First-principles data

r²SCAN+rVV10 run on triclinic C9H12Br2CuN4O3 (space group P-1, triclinic) finished: average net Bader charge per Cu atom = 1.10 e, average net Bader charge per C atom = 0.54 e, average net Bader charge per O atom = -1.18 e, average net Bader charge per N atom = -1.10 e, average net Bader charge per H atom = 0.27 e, average net Bader charge per Br atom = -0.65 e
r²SCAN+U run on monoclinic BaVO(H2PO4)(PO4)·H2O (space group P21/c, monoclinic) finished: average net Bader charge per Ba atom = 1.73 e, average net Bader charge per V atom = 2.21 e, average net Bader charge per H atom = 0.65 e, average net Bader charge per P atom = 3.88 e, average net Bader charge per O atom = -1.43 e